Crystal & Space group & System & Functional & Remark & Result \\
\hline
HfO2 & P4_2/nmc & Br_O center & HSE06 hybrid DFT & this charge state isn't settled & distance between Br and its nearest neighbor O in the +7 charge state 1.71 angstrom; magnitude of the Br displacement from its lattice site for defect charge +7 0.32 angstrom \\
HfB2 & P6/mmm & K_Hf center & optB86b-vdW on r2SCAN geometries & not checked against measurements; may not be converged with the cell's size & solution energy of K relative to bulk K and bulk Hf 6.90 eV \\
chlorine interstitial in low-density a-InGaZnO4 with a density of 4.75 g cm⁻³ & - & where the charge -1 state is a chloride ion with Cl bound to one Zn at 2.36 Å and one In at 2.50 Å, Fermi energy at the conduction band edge, relative to half a Cl2 molecule & DD-PBE0 & a learned potential made the glass; not checked against measurements; one site in one model & energy of formation for charge state -1 -3.31 eV \\
baddeleyite (ZrO2) & - & Ti_Zr–Mg_Zr pair, charge -1, spin 1/2, about C1 symmetry, nucleus: Ti with 7 O at 1.78 to 2.51 Å, part of the defect, 4.22 Å from the atom with the most spin & HSE06 hybrid DFT & transition-metal guests' couplings missed their lab check; this charge is never the stable one & principal value of A(⁴⁷Ti) with the smallest magnitude 0.02 MHz; principal value of A(⁴⁷Ti) with the second-largest magnitude 0.05 MHz; ⁴⁷Ti principal hyperfine coupling constant (largest in magnitude) -0.12 MHz; core-polarization (CP) term of the ⁴⁷Ti contact hyperfine interaction -0.03 MHz \\
bare W(110) & - & O atom (bonded to C and Si, and to W of the surface; one of 2 alike) of intact adsorbed Si(OEt)4, coverage 0.88 per nm² & RPBE ΔSCF on r2SCAN+rVV10 geometries & not checked against measurements; partly dissociated, with a bond stretched by over 18%; at best metastable, as a reacted form is lower & core-level O 1s binding-energy shift (relative to O bonded to C and Si in gaseous Si(OEt)4, after adding the adsorbate-free surface's work function) -0.60 eV \\
(101) face of α-cristobalite (SiO2) bearing 4.9 single silanols (≡Si–OH) per square nanometre & - & reaction O-Ta(NMe2)4* + H2O + H2O → O-Ta(NMe2)3(OH)* + HNMe2 + H2O (co-reactant's ligand exchange; following O-H* + Ta(NMe2)5 → O-Ta(NMe2)4* + HNMe2; the grafted Ta is bonded to one O of the surface), simulation box cross-sectional area: 1.63 nm2 & transition-state theory on r2SCAN+rVV10 & this method missed its lab check on barriers; a barrierless path may exist; the products lie above the transition state & lg(k/s⁻¹) for passage over the barrier from the adsorbed state at 100 °C 10.1; lg(k/s⁻¹) for passage over the barrier from the adsorbed state at 200 °C 10.3; lg(k/s⁻¹) for passage over the barrier from the adsorbed state at 300 °C 10.4; lg(k/s⁻¹) for passage over the barrier from the adsorbed state at 400 °C 10.4 \\
arsenic at the Σ5 (310)[001] symmetric tilt grain boundary in fcc copper & - & solute coverage of one atom per 0.81 nm² & r2SCAN meta-GGA & this method missed its lab check & minimum segregation energy over all sites, relative to a substitutional site in bulk Cu (negative if bound) -0.65 eV \\
zinc blende Si0.5Ge0.5 & F-43m & V_Ge–P_Ge pair, chemically ordered alloy, total spin moment of 1 μ_B in the 0 charge state and 0 μ_B in the -1 charge state & HISS & the same atoms are lower as another defect; it has rearranged away from the named sites; a lower electronic state was found; the carrier changes its orbital on the way; one vibration describes it poorly; from an extrapolated curve; such barriers missed their lab check, and real ones can be far lower & classical activation energy for hole capture at charge -1, from the CC diagram 0.33 eV \\
Ni2Al3 thermal ALD (Ni(Me-amd)2/purge/Al(CH3)2Cl/purge/H2/purge) on the Al-terminated (10-11) surface of Ni2Al3 & - & doses: 10 Pa for 2 s then 100 Pa for 10 s then 100 Pa for 10 s, with 5 s purges, Me-amd: N,N'-dimethylacetamidinate & a mean-field microkinetic model on RPBE//rev-vdW-DF2 (worse than guessing on published processes) & this model missed its lab check; growth from the precursor alone may be false; the precursor already loosens a ligand as it lands; the model has no sink for the precursor's carbon, so any that stays limits growth; saturation is unsure, as dense layers rebuild the surface; no growth of Ni2Al3, with solid AlN favoured; that may be false, as this functional puts deposition too far uphill; not yet steady; deposition starts late, within 200 more cycles & net number of Al atoms deposited per unit area per cycle at 100 °C 0.00 atoms/nm²; net number of Ni atoms deposited per unit area per cycle at 100 °C 0.039 atoms/nm² \\
bare InP(110) & - & O atom (in O3Ru; bonded to Ru, and to P of the surface) of reacted RuO4 (split into O3Ru (on In and P) and O (on In and P)), coverage 0.68 per nm² & HSE06 ΔSCF on r2SCAN+rVV10 geometries & not checked against measurements; other products may be lower & ΔBE(O 1s) vs. O bonded to Ru in RuO4(g) -3.40 eV \\
free-standing θ-Al2O3(010) slab (C2/m) with 12 cation layers & - & bare slab, Miller indices for a 11.8 × 2.9 × 5.6 Å cell & one-shot HSE06 on r2SCAN+rVV10 orbitals and geometries & this method missed its lab check; the k-mesh can miss a band edge & depth of the bulk valence band maximum below the average of the two surface vacuum levels 9.34 eV \\
CaF2 & Fm-3m & Y_Ca center, spin state with total moment 0 μB for defect charge +1 and 1 μB for defect charge 0 & r2SCAN meta-GGA & one charge is never the lowest (negative U); this method missed its lab check & trap level E_t − E_v (+1/0) 7.65 eV; donor ionization energy (+1/0) 0.38 eV \\
amorphous In-Ga-O with In:Ga = 1:1 & - & O atom (neighbours Ga at 1.89 Å (which has 5 O), Ga at 1.89 Å (5 O), In at 2.17 Å (6 O)), sample 8, generated by quenching, no defect introduced, smeared by 1 eV, energy axis anchored to the peak position measured for ZnO & r2SCAN with a full core hole & not checked against measurements; a learned potential made the glass & cross section at the 1st of 3 maxima in the O K-edge NEXAFS spectrum 1.16 Mb; O K-edge absorption cross section at the 2nd of 3 peaks 0.67 Mb; σ_peak (O K-edge XAS, peak 3 of 3) 0.87 Mb \\
S on As's site with added H near the interface of Al2O3 on As-terminated In0.5Ga0.5As(001) & - & 4.0 Å into the In0.5Ga0.5As from interface 1, the upper As-terminated (001) face of In0.5Ga0.5As against Al2O3 & HSE06 hybrid DFT & one site in one model; its depth differs with its charge & spin-only total magnetic moment of the supercell, charge state +2 0.00 μB \\
gas-phase oxidative addition Rh(hfac)(CO)2 + CH3CH2I → Rh(C2H5)(hfac)I(CO)2, hfac = 1,1,1,5,5,5-hexafluoropentane-2,4-dionate & - & hfac: hexafluoroacetylacetonate & r2SCAN-D4//ωB97X-D3(BJ) & the same calculation in ωB97M-V missed its lab check on transition metals' reaction enthalpies & ΔH_rxn at 298 K -27.4 kJ mol⁻¹ \\
isolated Zn adatom on Pd(100) & - & - & GGA-PBEsol & the same calculation in r2SCAN+rVV10 missed its lab check on metal adatoms & energy change on adsorbing an isolated atom on the surface (negative if bound) -2.718 eV \\
V_C near the interface of SiO2 on the polar faces of 4H-SiC, model 3 & - & 6.4 Å into the 4H-SiC from interface 1, the Si face, (0001), of 4H-SiC against SiO2, at a site bonded to 4 Si, Fermi level at the VBM of 4H-SiC, against graphite & HSE06 hybrid DFT & one site in one model; not checked against measurements & formation energy for a defect charge of +2 1.57 eV; formation energy for a defect charge of +1 3.09 eV; formation energy for a defect charge of 0 4.69 eV; formation energy for a defect charge of -1 7.41 eV; formation energy for a defect charge of -2 10.24 eV \\
amorphous Ga-Zn oxide (Ga:Zn = 1:1) & - & Zn atom (neighbours O at 2.00, 2.01 and 2.03 Å; H at 1.62 Å; nearest metal Ga at 2.77 Å; 1.59 Å from the defect) at an O vacancy holding one H (charge 0; as H on metal; the missing O was bonded to 1 Ga and 2 Zn; nearest metals Zn at 1.6 Å, Ga at 1.9 Å, Zn at 1.9 Å, Ga at 3.3 Å and Ga at 3.4 Å) & r2SCAN meta-GGA & not checked against measurements; a learned potential made the glass; the isotropic part lacks core polarization; this form is never the stable one in HSE06 & contact hyperfine coupling to the Zn-67 nucleus -19.3 MHz; principal ⁶⁷Zn hyperfine coupling constant of smallest magnitude -9.4 MHz; principal value of A(⁶⁷Zn) with the second-largest magnitude -20.5 MHz; ⁶⁷Zn HFC tensor principal value of greatest magnitude -28.2 MHz \\
Si on Hf's site near the interface of monoclinic HfO2(001) on amorphous SiO2 & - & 0.4 Å into the monoclinic HfO2 from interface 2, at a site bonded to 7 O & HSE06 hybrid DFT & one site in one model & spin-only total magnetic moment of the supercell, charge state +2 0.00 μB; Si–O bond length, the shortest bond of the Si atom, in charge state +2 1.596 angstrom; net atomic charge on the Si atom from IAO population analysis, charge state +2 1.78 e \\
4H-SiC & - & O_i–Ga_Si pair, most favourable atomic arrangement for each defect charge & DD-r2SCAN & not checked against measurements & relaxation volume for q = +1, E_F at the VBM 13.9 Å^3; trace of the relaxation volume tensor for q = +1, E_F at the CBM 14.4 Å^3; strain derivative of the defect formation energy, dE_f/dε, for biaxial tension in the (001) plane, q = +1, E_F at the VBM -325 meV/%; minimum ∂E_form/∂ε over orientations, uniaxial tension along [100] with lateral relaxation, charge state +1, Fermi level at E_v -145 meV/%; max. dE_f/dε over orientations (uniaxial stress ∥ [100], tensile ε > 0, q = +1, E_F = E_VBM) -99 meV/% \\
Fe & Im-3m & tensile loading in the [110] direction, uniaxial stress state & r2SCAN meta-GGA & functionals differ widely for this metal & true tensile stress σ at ε = 1% 1.91 GPa; true tensile stress σ at ε = 2.5% 4.63 GPa; true tensile stress σ at ε = 5% 7.81 GPa; true tensile stress σ at ε = 7.5% 12.1 GPa; true tensile stress σ at ε = 10% 16.9 GPa; true tensile stress σ at ε = 12.5% 21.4 GPa \\
clean (110) face of InAs & - & reaction Te (adatom) + As (top layer) → Te (top layer) + As (adatom) (an adatom's exchange into the top layer), slab model with a 1.57 nm² lateral cell & RPBE//r2SCAN+rVV10 & not checked against measurements & activation barrier, largest rise from a minimum to a saddle 0.62 eV; reverse activation energy, taken as the largest rise from a minimum to a saddle point 0.56 eV \\
single Ta adatom at a square-microfacet (A-type) step on the Ir(111) surface & - & - & r2SCAN+rVV10 & this method missed its lab check on metal adatoms & adsorption energy at the step foot, relative to the free atom (negative = bound) -10.056 eV \\
thermal ALD of ZrAl3 on Al-terminated D023-ZrAl3(110) from ZrCpCl3, then Al(C2H5)3 & - & doses: 10 Pa for 2 s then 100 Pa for 10 s, with 5 s purges & a mean-field microkinetic model on rev-vdW-DF2 (worse than guessing on published processes) & this model missed its lab check; the model has no sink for the precursor's carbon, so any that stays limits growth; no growth of ZrAl3, with solid C favoured; that may be false, as this functional puts deposition too far uphill; not yet steady & net number of Al atoms deposited per unit area per cycle at 300 °C 0.086 atoms/nm²; net number of Zr atoms deposited per unit area per cycle at 300 °C 0.00 atoms/nm² \\
Mo(acac)3 adsorbed on Mo(110) precovered with 4.6 CH3 per nm² & - & 1.75 nm² cell, acac: acetylacetonate & r2SCAN+rVV10//rev-vdW-DF2 & the same calculation in rev-vdW-DF2 missed its lab check on clean surfaces & surface binding energy of the adsorbate, E_b (negative if bound) -3.52 eV; change in adsorption energy relative to the clean surface (positive = weaker binding) 3.76 eV \\
Si52N56H16 supercell representing Si-rich amorphous SiN:H with 13 at% H & - & reaction Si-N + HCl → Si-Cl + H-N of one molecule with one Si-N bond, at one 1.73 Å bond picked as typical, with the attacked Si bonded to 1 H, 2 N and 1 Si, and the leaving N to 3 Si at angles of 108° and 127° to the bond & r2SCAN+rVV10 & the glass is a bond-switching model; the attacked bond doesn't fully break & ZPE correction to ΔE_rxn (relative to the separated gas molecule and glass) 0.16 eV \\
SrTiO3-based perovskite alloy with 2 Ba on the Sr sublattice and 2 Hf on the Ti sublattice per 8 formula units & - & one SQS realization, stress-free, space group Cc, pseudocubic lattice axes a ≤ b ≤ c, monodomain at 0 K, mechanically clamped & DFT-LDA & the same calculation in r2SCAN+rVV10 missed its lab check; the cell is polar, so this may be a frozen ferroelectric's response; omits the quantum motion that keeps real SrTiO3 non-polar & static relative permittivity ε_r (lowest principal value) 54.4; middle eigenvalue of ε_static 107; largest principal static dielectric constant 111 \\
MoSi2 & I4/mmm & V_Mo center & r2SCAN meta-GGA & not checked against measurements; a lower path may exist; uses lower magnetic states in which it wasn't relaxed & ΔV_m for basal-plane hops 4.9 Å^3; ν* (Vineyard), ⊥ c 470 THz; modulus of the saddle-point imaginary phonon frequency for migration perpendicular to the c axis 4.3 THz \\
interstitial gallium near the interface between amorphous Al2O3 and the underlying amorphous InGa3Zn2O8 & - & 1.3 Å into the amorphous InGa3Zn2O8 from interface 1, bonded to 4 O at charge +3, bonded to 1 Ga + 3 O at charge +1 & TASK & one site in one model; one charge is only metastable; includes a wider rearrangement of the stack; the defect moves or rebonds away from this site; not converged with the cell's size; an unsure charge correction; the same calculation in HSE06 missed its lab check & ε(+3/+2) − E_VBM, a-InGa3Zn2O8 3.69 eV \\
ordered In0.25Al0.75As & P-43m & Sc_Al center, alloy with ordered site occupancies & HSE06 hybrid DFT & - & distance between Sc and its nearest neighbor As in the 0 charge state 2.60 angstrom; magnitude of the Sc displacement from its lattice site for defect charge 0 0.01 angstrom \\
bixbyite Y2O3 & - & Bi_Y center, charge +1, spin 1/2, on the Y site with 6 O at a mean 2.28 Å, about S6 symmetry, nucleus: Y with 6 O at 2.24 to 2.33 Å, 4.03 Å from the atom with the most spin, mean of 6 alike & DD-PBE0 on HSE06 geometries & this charge is never the stable one & local spin population from Voronoi analysis 0.002 electrons \\
rhombohedral BaTiO3 & R3m & Ir on Ti's site & HSE06 hybrid DFT & - & distance between Ir and its nearest neighbor O in the +4 charge state 1.83 angstrom; magnitude of the Ir displacement from its lattice site for defect charge +4 0.18 angstrom; distance between Ir and its nearest neighbor O in the +3 charge state 1.86 angstrom; magnitude of the Ir displacement from its lattice site for defect charge +3 0.19 angstrom; distance between Ir and its nearest neighbor O in the +2 charge state 1.90 angstrom; magnitude of the Ir displacement from its lattice site for defect charge +2 0.20 angstrom \\